We ran DFT-r2SCAN on Ga2MgBiO6 [#15] and found that its second-order elastic constant C44 is 70.6 GPa, its second-order elastic constant C55 is 63.3 GPa, its second-order elastic constant C66 is 41.3 GPa, its second-order elastic constant C15 is 6.6 GPa, its second-order elastic constant C25 is 15.5 GPa and its second-order elastic constant C35 is -2.6 GPa.

We ran r2SCAN+rVV10 on SnU3Cs3S8 [#166] and found that its net magnetization is 0.5 μB per atom.

We ran DFT-r2SCAN on ZnAu3La2Si4 [#115] and found that its La 5d orbital occupancy per atom is 2.3, its DOS-weighted average of E − E_F over occupied La 5d states is -3.02 eV, its La 4f orbital occupancy per atom is 0.2, its DOS-weighted average of E − E_F over occupied La 4f states is -1.99 eV, its Au 5d orbital occupancy per atom is 9.5 and its DOS-weighted average of E − E_F over occupied Au 5d states is -6.01 eV.

When AlNi6Co [#123] is calculated with DFT-r2SCAN, the free-carrier plasma frequency is 4.67 eV, the rms band velocity at the Fermi level is 3.68 ×10⁵ m/s, the ρ_0 × λ is 10.9 ×10⁻¹⁶ Ω m², the lowest plasma frequency ω_p is 4.07 eV, the maximum plasma frequency is 4.95 eV and the product of bulk resistivity and mean free path (ρ_0λ) along the optimal axis is 9.83 ×10⁻¹⁶ Ω m².

We ran DFT-r2SCAN on AgNi3La4 [#25] and found that its volume-specific absorption cross-section σ_abs/V of a small sphere in H₂O (400–700 nm) is 17 μm²/μm³ and its volume-specific absorption cross-section σ_abs/V of a small sphere in H₂O (700–1350 nm) is 6.0 μm²/μm³.

We ran DFT-r2SCAN on NaFeTaSe3 [P21/m] and found that its absolute value of the spin moment μ_S at the Fe site (SOC included) is 2.73 μB and its absolute value of the spin moment μ_S at the Ta site (SOC included) is 0.44 μB.

We ran DFT-r2SCAN on MgZn2Ga3 [Cmmm] and found that its PDOS(E_F) of zinc 3d orbitals per eV per atom of Zn is 0.011, its PDOS(E_F) of gallium 4s orbitals per eV per atom of Ga is 0.10 and its PDOS(E_F) of gallium 4p orbitals per eV per atom of Ga is 0.32.

When LaZnAlGe2 [P3m1] is calculated with DFT-r2SCAN, the mean Bader charge on lanthanum atoms is 1.52 e, the mean Bader charge on zinc atoms is 0.22 e, the mean Bader charge on aluminum atoms is 1.70 e and the mean Bader charge on germanium atoms is -1.72 e.